DFT results

- Ba₂CrO₄ (I4/mmm, #139): DFT (PBEsol) (remark: without LO-TO splitting) highest phonon wavenumber at q = 0 (without LO–TO splitting) 481 cm^-1
- Zr₃TaC₂N₂ (R3̄m, #166): DFT (r2SCAN) (remark: without LO-TO splitting) highest phonon wavenumber at q = 0 (without LO–TO splitting) 652 cm^-1
- Rb₂AgRhH₆ (P3̄m1, #164), under biaxial strain of -3% in the (0001) plane: DFT (PBEsol) (remark: without LO-TO splitting) highest phonon wavenumber at q = 0 (without LO–TO splitting) 1833 cm^-1
- HfTi₂Fe₃Al₆ (Imm2, #44): DFT (PBEsol) (remark: without LO-TO splitting) highest phonon wavenumber at q = 0 (without LO–TO splitting) 421 cm^-1
- V₃Cu₂ (I4/mmm, #139), P = 3 GPa: DFT (PBEsol) (remark: without LO-TO splitting) highest phonon wavenumber at q = 0 (without LO–TO splitting) 325 cm^-1
- Nb₂Pd (Fmmm, #69), under biaxial strain of +1% in the (100) plane: PET-MAD-S 1.6 (machine-learned potential) (remark: without LO-TO splitting) highest phonon wavenumber at q = 0 (without LO–TO splitting) 213 cm^-1
- Hf₃SeS₅ (R3, #146): optB88-vdW (remark: without LO-TO splitting) highest phonon wavenumber at q = 0 (without LO–TO splitting) 322 cm^-1
- titanium diselenide (P6₃mc, #186), +1.6% biaxial strain parallel to (0001), zero out-of-plane strain: optB88-vdW (remark: without LO-TO splitting) highest phonon wavenumber at q = 0 (without LO–TO splitting) 286 cm^-1
- Hg₂Zn₃S₂Te₃ (R3m, #160), under biaxial strain of +1% in the (101̄0) plane: PET-OMat-S (machine-learned potential) (remark: without LO-TO splitting) highest phonon wavenumber at q = 0 (without LO–TO splitting) 293 cm^-1
- copper aluminum telluride (R3m, #160): DFT (r2SCAN) (remark: without LO-TO splitting) highest phonon wavenumber at q = 0 (without LO–TO splitting) 373 cm^-1
- Rh₄Zn₃Al (I4/mmm, #139): SevenNet-l3i5 (machine-learned potential) (remark: without LO-TO splitting) highest phonon wavenumber at q = 0 (without LO–TO splitting) 278 cm^-1
- TiV2Co6Sn3 (Immm), at 8 GPa: DFT (PBEsol) (remark: without LO-TO splitting) highest phonon wavenumber at q = 0 (without LO–TO splitting) 287 cm^-1
- Sc₂HfCu (P4/mmm, #123): vdW-DF-cx (remark: without LO-TO splitting) highest phonon wavenumber at q = 0 (without LO–TO splitting) 194 cm^-1
- Lu₂O₂Te (P3̄m1, #164), under biaxial strain of -1% in the (101̄0) plane: PET-OMat-S (machine-learned potential) (remark: without LO-TO splitting) highest phonon wavenumber at q = 0 (without LO–TO splitting) 466 cm^-1
- Cs2KMoBrF5 (I4mm), -1.5% biaxial strain in the (001) plane: CHGNet 0.3.0+D3(BJ) (machine-learned potential) (remark: without LO-TO splitting) highest phonon wavenumber at q = 0 (without LO–TO splitting) 529 cm^-1
- Fe2Co (I4/mmm): DFT (r2SCAN) (remark: without LO-TO splitting) highest phonon wavenumber at q = 0 (without LO–TO splitting) 328 cm^-1
- Ag₄SiGeS₆ (Cm, #8): MACE-MPA-0 (machine-learned potential) (remark: without LO-TO splitting) highest phonon wavenumber at q = 0 (without LO–TO splitting) 522 cm^-1
- CaMg₂Al₂Se₆ (P1, #1): DFT (r2SCAN) (remark: without LO-TO splitting) highest phonon wavenumber at q = 0 (without LO–TO splitting) 383 cm^-1
- BaCoCuP₂ (I4̄m2, #119): SevenNet-l3i5 (machine-learned potential) (remark: without LO-TO splitting) highest phonon wavenumber at q = 0 (without LO–TO splitting) 344 cm^-1
- double perovskite Ba₂ScNbO₆, P = 16 GPa: DFT (PBEsol) (remark: without LO-TO splitting) highest phonon wavenumber at q = 0 (without LO–TO splitting) 890 cm^-1
- Ba₃Ga₂O₆ (I4/mmm, #139), lattice parameters set to Sr₃Ga₂O₆ values: hybrid DFT (HSE06) (remark: without LO-TO splitting) highest phonon wavenumber at q = 0 (without LO–TO splitting) 701 cm^-1
- Sc2PtGa3 (P3m1): PET-MAD-S 1.6 (machine-learned potential) (remark: without LO-TO splitting) highest phonon wavenumber at q = 0 (without LO–TO splitting) 245 cm^-1
- CdPbSe₂ (P4/mmm, #123): DFT (PBEsol) (remark: without LO-TO splitting) highest phonon wavenumber at q = 0 (without LO–TO splitting) 128 cm^-1
- Ti₄IrAg (P4/mmm, #123), P = 8 GPa: DFT (r2SCAN) (remark: without LO-TO splitting) highest phonon wavenumber at q = 0 (without LO–TO splitting) 365 cm^-1
- selenium oxydifluoride (P2₁/m, #11): HSE06+D3 (remark: without LO-TO splitting) highest phonon wavenumber at q = 0 (without LO–TO splitting) 1049 cm^-1
- MgHgSe2 (I-42d), +2% uniaxial strain along [001]: DFT (r2SCAN) (remark: without LO-TO splitting) highest phonon wavenumber at q = 0 (without LO–TO splitting) 290 cm^-1
- Mg₂HgZnS₄ (P4̄m2, #115): DFT (PBEsol) (remark: without LO-TO splitting) highest phonon wavenumber at q = 0 (without LO–TO splitting) 394 cm^-1
- Hf₂TiSe₄Te₂ (P3m1, #156), shear strain of +6.75% between the [112̄0] and [0001] directions: r²SCAN+D3(BJ) (remark: without LO-TO splitting) highest phonon wavenumber at q = 0 (without LO–TO splitting) 286 cm^-1
- calcium metagermanate perovskite (Pnma, #62), under biaxial strain of -1.5% in the (100) plane: r²SCAN+D3(BJ) (remark: without LO-TO splitting) highest phonon wavenumber at q = 0 (without LO–TO splitting) 829 cm^-1
- Ba₂Ag₅LaSe₅S (Cm, #8), +1% biaxial strain parallel to (010), zero out-of-plane strain: DFT (r2SCAN) (remark: without LO-TO splitting) highest phonon wavenumber at q = 0 (without LO–TO splitting) 223 cm^-1
- Pb₃SnSTe₃ (R3m, #160), uniaxial strain ε = +2% along [0001]: hybrid DFT (HSE06) (remark: without LO-TO splitting) highest phonon wavenumber at q = 0 (without LO–TO splitting) 186 cm^-1
- BeZnSi₂P₄ (I4̄, #82): PET-MAD-S 1.6 (machine-learned potential) (remark: without LO-TO splitting) highest phonon wavenumber at q = 0 (without LO–TO splitting) 557 cm^-1